Simulation summary

BaSrHfNbO6 [F-43m] was studied in SCAN, where its density of states within about 0.2 eV of the Fermi level equals 0.221 states/eV per atom.